Relaxed structures from a DFT study of Be on Si's site at the perfect screw dislocation in Si (Fd-3m)

They can include metastable forms and reference structures, such as a clean host or a free molecule. Learned potentials proposed many of the starting structures, and made any amorphous part.

The defect in the dipole's cell (BeSi575, charge -2), relaxed in r2SCAN:
576
Lattice="20.3435 -18.8596 1.9249 19.8426 18.8596 -1.9245 0 0 15.3992" pbc="T T T"
Si 28.897 9.807 -0.955
Si 13.285 8.968 -0.691
Si 26.662 9.065 -0.73
Si 13.281 6.612 -0.626
Si 15.505 9.775 -0.552
Si 24.414 13.008 -0.573
Si 17.767 5.877 -0.459
Si 24.449 5.925 -0.526
Si 19.976 9.04 -0.491
Si 22.199 9.844 -0.533
Si 15.502 12.133 -0.522
Si 22.189 12.203 -0.484
Si 19.986 6.683 -0.447
Si 17.721 12.936 -0.446
Si 17.795 3.522 -0.319
Si 17.697 15.292 -0.318
Si 19.909 16.107 -0.294
Si 19.845 18.459 -0.051
Si 13.572 -0.454 0.048
Si 15.736 0.363 -0.028
Si 39.052 0.388 0.004
Si 5.594 0.442 0.078
Si 28.775 0.569 0.28
Si 24.647 -3.506 0.398
Si 13.504 -2.814 0.358
Si 32.209 2.728 0.371
Si 5.485 2.787 0.355
Si 34.471 3.449 0.375
Si 26.864 -2.693 0.542
Si 11.319 -3.706 0.642
Si 7.717 3.51 0.605
Si 11.306 -6.026 0.717
Si 7.71 5.885 0.701
Si 29.145 -6.666 0.838
Si 30.03 6.65 0.806
Si 30.018 9.006 0.922
Si 9.055 -6.694 1.043
Si 9.926 6.655 1.048
Si 9.926 9.019 0.969
Si 31.359 -5.891 1.182
Si 27.754 3.667 1.231
Si 27.779 5.991 1.178
Si 12.162 9.765 1.19
Si 25.551 9.845 1.242
Si 31.351 -3.515 1.273
Si 12.206 2.678 1.349
Si 14.412 5.846 1.346
Si 25.546 12.21 1.302
Si 6.763 -2.665 1.377
Si 16.635 6.646 1.44
Si 23.33 6.705 1.409
Si 16.627 9.003 1.389
Si 23.322 9.063 1.376
Si 18.849 9.807 1.433
Si 14.38 12.918 1.391
Si 4.544 -3.488 1.499
Si 33.581 -2.786 1.523
Si 25.572 2.8 1.544
Si 14.428 3.487 1.492
Si 21.11 5.904 1.485
Si 18.838 12.163 1.474
Si 21.057 12.968 1.465
Si 10.286 -0.551 1.601
Si 18.921 2.736 1.64
Si 21.134 3.547 1.619
Si 21.027 15.323 1.602
Si 33.453 -0.437 1.778
Si 25.502 0.439 1.848
Si 23.34 -0.38 1.924
Si 2.194 0.417 1.903
Si 12.406 0.353 1.882
Si 18.992 0.385 1.906
Si 35.684 0.366 1.9
Si 16.785 -0.432 1.955
Si 6.675 -0.339 2.025
Si 19.148 -16.119 2.173
Si 21.361 -15.307 2.198
Si 21.281 -3.541 2.21
Si 16.832 -2.786 2.185
Si 35.639 2.712 2.238
Si 21.342 -12.952 2.329
Si 19.087 -6.704 2.337
Si 21.305 -5.895 2.349
Si 14.62 -3.593 2.289
Si 23.491 -2.723 2.257
Si 4.358 3.575 2.281
Si 14.641 -13.042 2.442
Si 16.862 -12.229 2.368
Si 23.561 -12.149 2.406
Si 16.869 -9.87 2.419
Si 23.564 -9.79 2.439
Si 19.09 -9.061 2.379
Si 14.629 -5.949 2.417
Si 25.791 -6.627 2.514
Si 10.155 -2.776 2.509
Si 31.158 3.466 2.505
Si 12.408 -9.103 2.615
Si 25.784 -8.982 2.577
Si 12.415 -6.753 2.627
Si 28.04 -3.491 2.584
Si 28.027 -5.859 2.703
Si 8.814 2.868 2.652
Si 31.135 5.832 2.68
Si 28.803 0.567 2.801
Si 8.71 0.561 2.928
Si 28.895 9.823 2.897
Si 7.936 -5.87 3.035
Si 11.06 5.851 3.042
Si 32.507 -6.743 3.105
Si 28.911 2.875 3.083
Si 26.665 9.068 3.148
Si 7.946 -3.501 3.152
Si 30.249 -2.762 3.222
Si 11.062 3.484 3.181
Si 13.285 6.637 3.23
Si 26.67 6.709 3.156
Si 13.278 9 3.165
Si 24.445 5.931 3.334
Si 15.506 9.782 3.298
Si 22.195 9.837 3.315
Si 15.497 12.139 3.327
Si 24.41 12.997 3.265
Si 34.707 -3.585 3.439
Si 17.76 5.869 3.389
Si 19.981 6.676 3.399
Si 19.973 9.033 3.356
Si 22.188 12.195 3.363
Si 17.716 12.943 3.406
Si 36.921 -2.78 3.546
Si 3.394 -2.718 3.481
Si 15.568 2.698 3.475
Si 17.785 3.512 3.527
Si 24.455 3.575 3.462
Si 17.69 15.3 3.536
Si 22.247 2.769 3.57
Si 19.903 16.109 3.561
Si 26.776 -0.335 3.719
Si 3.24 -0.377 3.817
Si 36.865 -0.426 3.77
Si 15.608 0.355 3.829
Si 22.293 0.417 3.836
Si 32.495 0.367 3.839
Si 39.075 0.386 3.828
Si 19.828 18.46 3.823
Si 13.383 -0.461 3.93
Si 20.105 -0.403 3.862
Si 5.406 0.437 3.896
Si 22.491 -16.092 4.096
Si 18.018 -15.349 4.133
Si 17.952 -3.572 4.126
Si 20.163 -2.755 4.105
Si 30.377 -0.539 4.135
Si 24.64 -3.486 4.244
Si 13.49 -2.806 4.207
Si 5.472 2.796 4.206
Si 34.508 3.481 4.235
Si 17.998 -12.991 4.269
Si 24.686 -12.93 4.333
Si 20.219 -12.183 4.264
Si 20.217 -9.825 4.305
Si 22.44 -9.018 4.349
Si 15.752 -6.734 4.33
Si 22.438 -6.659 4.298
Si 17.97 -5.928 4.256
Si 13.526 -12.258 4.419
Si 15.749 -9.091 4.36
Si 24.66 -5.849 4.395
Si 26.859 -2.662 4.364
Si 32.277 2.692 4.365
Si 26.909 -12.149 4.505
Si 13.531 -9.903 4.494
Si 26.911 -9.794 4.518
Si 11.259 -3.531 4.456
Si 7.658 3.685 4.491
Si 11.265 -5.907 4.552
Si 7.67 6.005 4.567
Si 29.148 -6.682 4.693
Si 30.023 6.643 4.681
Si 29.14 -9.041 4.765
Si 9.93 9.027 4.822
Si 30.016 9.007 4.763
Si 9.05 -6.673 4.902
Si 9.923 6.669 4.894
Si 31.4 -6.016 5.017
Si 27.806 5.881 5.039
Si 31.411 -3.696 5.089
Si 27.82 3.504 5.134
Si 12.16 9.78 5.067
Si 25.535 9.87 5.091
Si 6.773 -2.697 5.197
Si 12.216 2.648 5.226
Si 14.411 5.833 5.193
Si 16.628 9.001 5.237
Si 23.316 9.066 5.227
Si 25.532 12.224 5.156
Si 14.383 12.917 5.249
Si 4.55 -3.504 5.336
Si 14.436 3.47 5.346
Si 21.101 5.907 5.336
Si 16.634 6.641 5.29
Si 23.321 6.708 5.261
Si 18.851 9.806 5.281
Si 18.842 12.164 5.32
Si 21.063 12.972 5.312
Si 33.597 -2.805 5.371
Si 25.586 2.789 5.388
Si 21.037 15.33 5.448
Si 8.691 0.531 5.45
Si 18.91 2.737 5.488
Si 21.121 3.551 5.47
Si 6.571 -0.372 5.729
Si 33.655 -0.444 5.676
Si 18.97 0.384 5.733
Si 25.695 0.444 5.665
Si 16.781 -0.436 5.759
Si 23.469 -0.371 5.764
Si 2.193 0.415 5.801
Si 35.824 0.363 5.758
Si 12.303 0.322 5.876
Si 19.162 -16.123 6.016
Si 21.374 -15.315 6.044
Si 16.825 -2.787 6.026
Si 14.615 -3.599 6.133
Si 21.292 -3.53 6.064
Si 23.508 -2.715 6.116
Si 35.666 2.704 6.093
Si 4.358 3.575 6.137
Si 21.349 -12.959 6.176
Si 16.873 -12.218 6.219
Si 19.094 -9.054 6.231
Si 19.092 -6.697 6.19
Si 21.312 -5.887 6.201
Si 14.65 -13.02 6.313
Si 23.569 -12.155 6.255
Si 16.872 -9.86 6.272
Si 23.565 -9.798 6.288
Si 14.629 -5.954 6.259
Si 12.405 -9.098 6.44
Si 25.791 -9.014 6.42
Si 12.406 -6.74 6.43
Si 25.788 -6.651 6.358
Si 28.011 -3.497 6.407
Si 8.822 2.754 6.359
Si 31.13 3.477 6.428
Si 28.012 -5.864 6.546
Si 10.164 -2.885 6.503
Si 31.13 5.847 6.555
Si 30.363 -0.571 6.658
Si 28.894 9.808 6.746
Si 10.268 -0.579 6.778
Si 7.919 -5.865 6.894
Si 30.26 -2.878 6.932
Si 11.043 5.846 6.885
Si 32.503 -6.724 7.004
Si 7.916 -3.499 7.032
Si 11.031 3.478 7.003
Si 26.661 6.72 6.967
Si 13.285 8.967 7.009
Si 26.658 9.069 6.971
Si 28.92 2.764 7.089
Si 13.281 6.611 7.073
Si 15.505 9.775 7.147
Si 24.413 13.008 7.127
Si 17.767 5.877 7.241
Si 24.444 5.926 7.176
Si 19.975 9.04 7.209
Si 22.198 9.845 7.168
Si 15.502 12.133 7.178
Si 22.189 12.203 7.216
Si 34.706 -3.589 7.298
Si 3.413 -2.72 7.323
Si 15.583 2.706 7.334
Si 24.461 3.57 7.309
Si 19.986 6.683 7.254
Si 17.721 12.936 7.254
Si 36.917 -2.78 7.408
Si 22.246 2.768 7.409
Si 17.793 3.522 7.383
Si 17.697 15.292 7.384
Si 19.909 16.107 7.406
Si 32.401 0.328 7.557
Si 22.293 0.414 7.64
Si 13.571 -0.455 7.748
Si 3.369 -0.375 7.676
Si 20.086 -0.402 7.687
Si 26.673 -0.365 7.713
Si 36.867 -0.43 7.675
Si 15.736 0.363 7.672
Si 39.058 0.387 7.702
Si 19.846 18.459 7.651
Si 5.594 0.442 7.777
Si 22.49 -16.09 7.957
Si 18.035 -15.341 7.975
Si 17.944 -3.566 7.973
Si 20.156 -2.754 7.951
Si 28.793 0.539 7.997
Si 18.007 -12.987 8.118
Si 20.226 -12.182 8.109
Si 22.438 -6.663 8.148
Si 17.964 -5.923 8.105
Si 24.649 -3.502 8.097
Si 13.504 -2.814 8.058
Si 5.486 2.787 8.055
Si 34.523 3.463 8.081
Si 24.688 -12.929 8.192
Si 20.22 -9.825 8.154
Si 15.747 -9.087 8.213
Si 22.441 -9.02 8.197
Si 15.745 -6.73 8.182
Si 24.661 -5.861 8.242
Si 26.87 -2.691 8.242
Si 32.299 2.654 8.214
Si 13.522 -12.239 8.284
Si 13.519 -9.873 8.347
Si 11.319 -3.706 8.342
Si 7.718 3.51 8.305
Si 26.904 -12.128 8.402
Si 26.909 -9.777 8.396
Si 11.307 -6.025 8.417
Si 7.711 5.885 8.401
Si 29.145 -6.667 8.539
Si 29.144 -9.032 8.617
Si 30.025 6.657 8.561
Si 30.021 9.019 8.625
Si 9.055 -6.692 8.743
Si 9.926 6.654 8.748
Si 9.926 9.019 8.67
Si 31.36 -5.896 8.883
Si 27.769 6.001 8.882
Si 12.162 9.764 8.89
Si 25.551 9.845 8.946
Si 31.352 -3.522 8.98
Si 12.206 2.678 9.049
Si 27.771 3.682 8.972
Si 14.411 5.846 9.046
Si 25.546 12.211 9.002
Si 6.762 -2.663 9.076
Si 16.634 6.647 9.14
Si 23.331 6.706 9.113
Si 16.627 9.004 9.089
Si 23.322 9.064 9.076
Si 18.848 9.808 9.133
Si 14.38 12.917 9.091
Si 4.543 -3.487 9.199
Si 33.585 -2.797 9.223
Si 25.579 2.799 9.243
Si 14.426 3.487 9.193
Si 21.11 5.903 9.186
Si 18.837 12.164 9.174
Si 21.056 12.969 9.165
Si 10.286 -0.551 9.301
Si 18.921 2.736 9.341
Si 21.134 3.546 9.322
Si 21.026 15.324 9.303
Si 33.469 -0.457 9.51
Si 23.344 -0.378 9.623
Si 2.194 0.417 9.602
Si 12.405 0.353 9.582
Si 18.992 0.385 9.607
Si 25.51 0.439 9.551
Si 35.695 0.363 9.601
Si 16.785 -0.432 9.655
Si 6.674 -0.338 9.724
Si 19.155 -16.12 9.872
Si 21.366 -15.306 9.895
Si 21.282 -3.539 9.91
Si 16.832 -2.786 9.886
Si 21.344 -12.951 10.029
Si 19.088 -6.703 10.037
Si 21.306 -5.894 10.048
Si 14.62 -3.592 9.989
Si 23.493 -2.722 9.957
Si 35.653 2.707 9.963
Si 4.358 3.575 9.981
Si 16.874 -12.226 10.07
Si 23.563 -12.148 10.105
Si 16.871 -9.867 10.122
Si 23.565 -9.789 10.139
Si 19.093 -9.06 10.079
Si 14.63 -5.948 10.119
Si 14.65 -13.031 10.164
Si 25.792 -6.625 10.214
Si 10.155 -2.775 10.209
Si 12.413 -9.098 10.323
Si 25.785 -8.981 10.276
Si 12.416 -6.749 10.329
Si 28.046 -3.488 10.286
Si 31.198 3.454 10.291
Si 28.029 -5.857 10.402
Si 8.814 2.868 10.353
Si 31.149 5.827 10.418
Si 28.813 0.574 10.52
Si 8.71 0.562 10.628
Si 28.896 9.828 10.604
Si 7.935 -5.867 10.734
Si 11.06 5.851 10.742
Si 32.508 -6.745 10.807
Si 28.934 2.879 10.817
Si 26.668 9.065 10.85
Si 7.945 -3.498 10.851
Si 30.253 -2.755 10.925
Si 11.062 3.484 10.881
Si 13.285 6.637 10.93
Si 26.678 6.706 10.877
Si 13.278 9 10.866
Si 24.45 5.931 11.035
Si 15.505 9.783 10.998
Si 22.196 9.837 11.015
Si 15.496 12.14 11.029
Si 24.41 12.998 10.965
Si 34.707 -3.587 11.145
Si 17.76 5.87 11.088
Si 19.981 6.677 11.099
Si 19.973 9.034 11.056
Si 22.187 12.195 11.063
Si 17.716 12.944 11.106
Si 36.921 -2.781 11.248
Si 3.393 -2.717 11.181
Si 15.568 2.698 11.175
Si 17.784 3.513 11.227
Si 24.471 3.576 11.171
Si 17.689 15.301 11.237
Si 22.257 2.77 11.268
Si 19.901 16.11 11.261
Si 26.78 -0.331 11.424
Si 3.239 -0.376 11.518
Si 36.865 -0.427 11.48
Si 15.608 0.355 11.529
Si 22.298 0.419 11.536
Si 32.507 0.402 11.538
Si 39.074 0.385 11.529
Si 19.825 18.461 11.525
Si 13.383 -0.461 11.629
Si 20.108 -0.401 11.561
Si 5.404 0.437 11.596
Si 22.491 -16.092 11.796
Si 18.027 -15.349 11.829
Si 17.954 -3.571 11.826
Si 20.165 -2.754 11.805
Si 30.399 -0.533 11.838
Si 24.642 -3.484 11.944
Si 13.491 -2.805 11.907
Si 5.471 2.796 11.907
Si 34.482 3.46 11.931
Si 18 -12.992 11.976
Si 24.686 -12.93 12.033
Si 20.22 -12.183 11.964
Si 20.218 -9.825 12.007
Si 22.44 -9.018 12.049
Si 15.754 -6.732 12.031
Si 22.439 -6.658 11.998
Si 17.971 -5.927 11.956
Si 13.533 -12.256 12.141
Si 15.752 -9.09 12.064
Si 24.661 -5.847 12.095
Si 26.861 -2.66 12.065
Si 26.909 -12.149 12.204
Si 13.535 -9.901 12.202
Si 26.911 -9.794 12.218
Si 11.259 -3.53 12.156
Si 32.262 2.684 12.192
Si 7.657 3.685 12.191
Si 11.266 -5.905 12.254
Si 7.67 6.005 12.267
Si 29.148 -6.681 12.393
Si 30.05 6.642 12.433
Si 29.14 -9.04 12.464
Si 9.93 9.028 12.521
Si 30.018 9.001 12.461
Si 9.049 -6.67 12.599
Si 9.922 6.669 12.593
Si 31.399 -6.013 12.717
Si 27.83 5.87 12.748
Si 31.411 -3.694 12.791
Si 12.159 9.782 12.767
Si 25.537 9.868 12.792
Si 6.772 -2.696 12.897
Si 12.216 2.649 12.926
Si 27.869 3.493 12.898
Si 14.411 5.833 12.893
Si 16.628 9.001 12.937
Si 23.317 9.065 12.926
Si 25.532 12.223 12.855
Si 4.55 -3.504 13.036
Si 14.436 3.47 13.046
Si 21.103 5.907 13.034
Si 16.634 6.642 12.99
Si 23.323 6.707 12.962
Si 18.851 9.806 12.981
Si 18.842 12.164 13.02
Si 14.381 12.92 12.95
Si 21.064 12.972 13.012
Si 33.595 -2.798 13.073
Si 25.618 2.797 13.091
Si 21.037 15.33 13.147
Si 8.691 0.531 13.15
Si 18.913 2.737 13.185
Si 21.125 3.551 13.166
Si 6.571 -0.372 13.429
Si 33.642 -0.44 13.379
Si 18.972 0.385 13.432
Si 25.701 0.45 13.373
Si 16.782 -0.435 13.458
Si 23.476 -0.368 13.464
Si 2.191 0.415 13.502
Si 35.812 0.368 13.46
Si 12.303 0.323 13.575
Si 19.158 -16.123 13.72
Si 21.371 -15.316 13.743
Si 16.826 -2.786 13.726
Si 14.616 -3.598 13.833
Si 21.293 -3.53 13.764
Si 23.509 -2.713 13.815
Si 35.653 2.71 13.795
Si 4.354 3.574 13.837
Si 21.349 -12.959 13.878
Si 16.864 -12.224 13.923
Si 19.093 -9.055 13.932
Si 19.092 -6.698 13.891
Si 21.312 -5.887 13.9
Si 14.646 -13.038 14.034
Si 23.568 -12.155 13.955
Si 16.872 -9.865 13.975
Si 23.564 -9.799 13.988
Si 14.63 -5.952 13.959
Si 12.405 -9.097 14.146
Si 25.791 -9.014 14.12
Si 12.408 -6.74 14.13
Si 25.788 -6.651 14.058
Si 28.013 -3.494 14.109
Si 8.822 2.755 14.058
Be 31.098 3.488 14.097
Si 28.011 -5.861 14.245
Si 10.164 -2.885 14.202
Si 31.127 5.706 14.258
Si 30.358 -0.555 14.359
Si 10.268 -0.579 14.478
Si 7.919 -5.865 14.594
Si 30.258 -2.862 14.627
Si 11.043 5.847 14.584
Si 32.502 -6.722 14.704
Si 7.916 -3.499 14.731
Si 11.031 3.478 14.703
Si 26.667 6.716 14.666
Si 29.045 2.806 14.841
Si 34.702 -3.585 14.998
Si 3.413 -2.72 15.023
Si 15.585 2.706 15.033
Si 24.464 3.568 15.003
Si 36.914 -2.778 15.108
Si 22.25 2.769 15.106
Si 32.385 0.382 15.242
Si 22.295 0.415 15.338
Si 3.369 -0.375 15.375
Si 20.088 -0.402 15.386
Si 26.676 -0.368 15.42
Si 36.86 -0.428 15.373
Si 22.485 -16.09 15.658
Si 18.024 -15.344 15.677
Si 17.946 -3.566 15.672
Si 20.157 -2.753 15.65
Si 18.003 -12.989 15.82
Si 20.221 -12.183 15.81
Si 22.436 -6.666 15.848
Si 17.964 -5.922 15.805
Si 24.687 -12.929 15.892
Si 20.219 -9.828 15.854
Si 15.743 -9.087 15.912
Si 22.439 -9.022 15.897
Si 15.746 -6.73 15.881
Si 24.658 -5.864 15.941
Si 13.473 -12.251 15.983
Si 13.522 -9.889 16.045
Si 26.903 -12.128 16.102
Si 26.908 -9.777 16.095
Si 29.144 -9.03 16.316
